Calculated properties

TASK predicts that interstitial H near the interface of amorphous La2O3 on amorphous HfO2 (3.8 Å into the amorphous HfO2 from interface 1, bonded to 1 O at charge +1, bonded to 2 Hf + 2 La at charge -1) (remark: one site in one model; shallow levels aren't counted; its depth differs with its charge) has a stable charge with the Fermi level at the VBM of amorphous La2O3 of 1 e and a stable charge with the Fermi level at the CBM of amorphous La2O3 of -1 e. HSE06 gives hafnium-site zirconium next to hafnium-site zirconium in m-HfO2 (charge -1, spin 1/2, about C1 symmetry, nucleus: Hf with 7 O at 2.05 to 2.24 Å, 3.43 Å from the atom with the most spin) (remark: hardly checked against measurements for such a metal; the isotropic part lacks core polarization) a principal ¹⁷⁷Hf hyperfine value (smallest in size) of 14.6 MHz, a principal ¹⁷⁷Hf hyperfine value (middle in size) of 16.4 MHz and a principal ¹⁷⁷Hf hyperfine value (largest in size) of 17.1 MHz. HISS gives Ti on Mg's site in MgO (Fm-3m) (net spin 0 μB at charge +2 and 1 μB at charge +1) (remark: this method missed its lab check) a transition level above valence band (+2/+1) of 3.29 eV and a transition level below conduction band (+2/+1) of 4.52 eV. r2SCAN with half a core hole gives an O atom (neighbours Zn at 1.90 Å (which has 4 O), Zn at 1.97 Å (4 O), Zn at 2.01 Å (4 O), In at 2.07 Å (5 O); 2.3 Å from the defect) at an O vacancy (charge +2; the missing O was bonded to 2 In and 2 Zn; nearest metals In at 2.2 Å, Zn at 2.3 Å, Zn at 2.5 Å, In at 2.7 Å and Zn at 2.9 Å) in amorphous InZnO_x (In/Zn = 1/1) (1 eV broadening, energy scale calibrated to ZnO's measured peak) (remark: such values missed their lab check; a learned potential made the glass; includes a lasting rearrangement of the glass) an onset of the O K-edge absorption (where the cross-section reaches 0.25 Mb) of 531.76 eV, a centroid of the O K-edge absorption (over 528 to 548 eV) of 539.03 eV, a peak energy of the O K-edge absorption (1st of 4 peaks) of 534.7 eV, a peak energy of the O K-edge absorption (2nd of 4 peaks) of 536.5 eV, a peak energy of the O K-edge absorption (3rd of 4 peaks) of 541.5 eV and a peak energy of the O K-edge absorption (4th of 4 peaks) of 546.1 eV.